DFT results

Q: What does DFT-r2SCAN give for Sn2SiC in P3m1 (remark: doubtful)?
A: The density of states within about 0.2 eV of the Fermi energy is 0.390 states/eV per atom.

Q: What does HISS give for ZrNi2Si2 in I4/mmm (+2.4% biaxial strain in the (001) plane)?
A: The density of states within about 0.2 eV of the Fermi energy is 0.312 states/eV per atom, the strain energy is 10.49 meV per atom and the mean in-plane normal stress in the tension-positive convention is 5.181 GPa.

Task: estimate the HSEsol result for tetragonal MgNb2Ni3 in P4/mmm, tetragonal (biaxial ε∥ = +0.8%, (001) plane).
Answer: density of states within about 0.2 eV of the Fermi energy 0.481 states/eV per atom, strain energy 1.550 meV per atom and mean in-plane normal stress in the tension-positive convention 2.212 GPa

Task: estimate the WC result for cubic ScCu4In in F-43m, cubic.
Answer: density of states within about 0.2 eV of the Fermi energy 0.114 states/eV per atom

Q: What does DFT-HSE06 give for orthorhombic Ca2Rh2Zn in Immm, orthorhombic?
A: The density of states within about 0.2 eV of the Fermi energy is 0.263 states/eV per atom.

Q: What does DFT-r2SCAN give for tetragonal CrCu2Pd in P4/mmm, tetragonal (constrained to the CrPt2Pd lattice)?
A: The density of states within about 0.2 eV of the Fermi energy is 0.476 states/eV per atom, the average Fermi velocity is 4.742 10⁵ m/s, the degree of spin polarisation around EF is 55.12 % and the highest spin magnetic moment among all atomic sites is 3.793 Bohr magnetons.

Q: What does LDA (VWN) give for trigonal HfNbPtS6 in P3m1, trigonal?
A: The density of states within about 0.2 eV of the Fermi energy is 0.287 states/eV per atom.

Task: estimate the BLYP result for cubic YCu2In in Fm-3m, cubic (constrained to the HfCu2In lattice).
Answer: density of states within about 0.2 eV of the Fermi energy 0.335 states/eV per atom and average Fermi velocity 6.849 10⁵ m/s

Q: What does MS-B86bl give for orthorhombic lutetium monosilicide (LuSi) in Cmcm, orthorhombic (constrained to the HfSi lattice)?
A: The density of states within about 0.2 eV of the Fermi energy is 0.558 states/eV per atom.

Task: estimate the DFT (LDA) result for Ti2Pt2NiCuZn2 in P-4m2.
Answer: density of states within about 0.2 eV of the Fermi energy 0.764 states/eV per atom

Q: What does DFT-PBEsol give for orthorhombic NbVFe in Imma, orthorhombic?
A: The density of states within about 0.2 eV of the Fermi energy is 1.299 states/eV per atom.

Q: What does N12-SX give for hexagonal LaC8 in P6/mmm, hexagonal?
A: The density of states within about 0.2 eV of the Fermi energy is 0.135 states/eV per atom.